Computed values

r2SCAN gives Ba2CuZn (10-11) (space group P6_3/mmc) (11.2 Å film) a density of states within about 0.2 eV of the Fermi level of 0.934 states/eV per atom.
r2SCAN gives AcBr2I (010) (space group Cmcm) (12.2 Å film) an electron affinity of 3.35 eV.
r2SCAN predicts that RhPS (space group P2_13) (remark: doubtful: two programs disagree under PBEsol) has an extinction coefficient at 589 nm of 0.688.
vdW-DF3-opt2 gives Pt4B (0001) (space group R-3m) (10.5 Å film) (remark: doubtful: it includes the strain energy of another functional's geometry) a surface energy of 1.56 J/m2.
PBEsol gives cobalt on the rhodium site (Co_Rh) (5-fold site) in La2MnRh3Sb4 (space group C222) (1 in 9) a density of states within about 0.4 eV of the Fermi level of 0.589 states/eV per atom, a spin polarisation near the Fermi level of -3.95 %, a net spin moment of the cell of 10.38 μB and a largest spin moment on one atom of 3.429 μB.
r2SCAN+D3(BJ) predicts that Li2ZnSi (0001) (space group P6_3/mmc) (16.3 Å film) has a computed band gap of 0.00 eV.
PBEsol predicts that a neutral Ag interstitial in Rb2PdAgF6 (space group I4/mmm) (30-atom cell, from the pure elements) has a formation energy of 2.18 eV.
HSE06 predicts that PdAu2In (space group I-4m2) has a density of states within about 0.2 eV of the Fermi level of 0.311 states/eV per atom and a mean Fermi velocity of 11.01 10⁵ m/s.
HSE06 predicts that nickel on the tin site (Ni_Sn) in A15 Nb3Sn (space group Pm-3n) (1 in 8) has a density of states within about 0.4 eV of the Fermi level of 0.902 states/eV per atom.
HSE06 predicts that Ti3VSi2Ge2 (space group Pmmm) has a density of states within about 0.4 eV of the Fermi level of 0.401 states/eV per atom.
LDA predicts that NiBiTe (11-20) (space group P3m1) (8.0 Å film) has a work function of 4.74 eV.
r2SCAN+rVV10 predicts that TaMn2Ge (110) (space group Fm-3m) (10.4 Å film) has a magnetic moment of 1.36 μB/atom.
HSE06 gives FePt2Pd2Ni3 (space group P2/m) a volume of 13.8 Å³/atom.
HSE06 gives ZrTiMoPd (space group F-43m) a density of states within about 0.4 eV of the Fermi level of 0.418 states/eV per atom.
r2SCAN predicts that a neutral Ti vacancy in TiMnCo4 (space group F-43m) (24-atom cell) (remark: doubtful) has a density of states within about 0.4 eV of the Fermi level of 0.820 states/eV per atom, a spin polarisation near the Fermi level of -57.79 %, a net spin moment of the cell of 38.79 μB and a largest spin moment on one atom of 3.814 μB.
HSE06 gives SnSi6Ge7 (space group Cm) a computed widest gap near the Fermi level of 0.837 eV and a computed gap between filled and empty levels of 0.837 eV.
r2SCAN+rVV10 predicts that a neutral strontium-on-manganese antisite defect (Sr_Mn) in Sr2MnTe2F2 (space group P-4m2) (28-atom cell) has a net spin moment of the cell of 5 μB and a largest spin moment on one atom of 4.418 μB.
MACE-MPA-0 (machine-learned potential) gives Sc4FeGa3 (110) (space group P4/mmm) (6.8 Å film) a surface energy of 1.30 J/m2.
BEEF-vdW predicts that ordered Cd0.6Hg0.4Se0.2Te0.8 (11-20) (space group R3m) (4.5 Å film) (remark: doubtful: it includes the strain energy of another functional's geometry) has a surface energy of 0.17 J/m2.
SCAN+rVV10 predicts that CuSnSbSe3 (space group P21/m) has a computed smallest direct gap of 0.600 eV.
SevenNet-0 (machine-learned potential) gives Br substituting for B in Co20Al3B6 (space group Fm-3m) (1 in 6) a substitution energy of 5.20 eV.
SevenNet-l3i5 (machine-learned potential) gives Ac4CoCl5 (space group Immm) a volume of 30.9 Å³/atom.
HSE06 gives LaIrAs2 (11-20) (space group R-3m) (8.1 Å film) (remark: doubtful: it includes the strain energy of another functional's geometry) a surface energy of 1.21 J/m2.
r2SCAN gives La4CoPd3Ge4N4 (space group I-42m) a density of states within about 0.4 eV of the Fermi level of 0.359 states/eV per atom and an energy of mixing from LaPdGeN and LaCoGeN in the P4/nmm structure of 0.381 meV/atom.